Calculated properties

## ordered Tl3Te1.5S0.5 (C2/m), v_S^{0} center, sulfur chemical potential at its upper limit
DFT (r2SCAN) results
defect formation energy: 1.8 eV

## petedunnite (CaZnSi2O6)
DFT (r2SCAN) results
elongation of the equilibrium shape: 1.103
flatness of the equilibrium shape: 1.2
share of the equilibrium shape on its main form of face: 43 %
mean surface energy of the equilibrium shape: 0.99 J/m²
formation energy of a 5 nm particle: -2.782 eV per atom
sphericity of the equilibrium shape: 0.89

## Ag2GeTeS2 (Imm2)
an optimally tuned hybrid (PBE-based) results
tuned share of exact exchange at short range: 26.6 %
spread of the Wannier function that it's tuned on: 2.12 Å²

## Sr2Cu3O5 (Cmmm)
DFT (r2SCAN) results
density: 5.63 g/cm³
energy above competing phases: 7 meV/atom
cohesive energy: 4.65 eV/atom

## BaGeS3 (P2_1/c)
G₀W₀@r2SCAN results
computed band gap by G0W0: 4.03 eV

## ordered Cd0.5Zn0.5S (P-4m2), Bi_S center
r2SCAN, against HSE06's band edges results
defect's donor level, below the conduction-band bottom: 1.65 eV
defect's acceptor level, above the valence-band top: 1.76 eV
defect's deepest level, from the nearer band edge: 0.89 eV

## AgBi8Ga16S31 (P1)
DFT (r2SCAN) results
energy of formation: -0.7 eV per atom

## YS2 (P21/c), (101) surface
DFT (r2SCAN) results
surface energy: 0.7 J/m²